Computed values

Compound, Symmetry, Functional, Average DOS within approximately ±0.2 eV of the Fermi level [states/eV per atom], Fermi-surface average of v_F [10⁵ m/s]
tetragonal ZrTiN2, P4/mmm, SCAN, 0.396, 7.669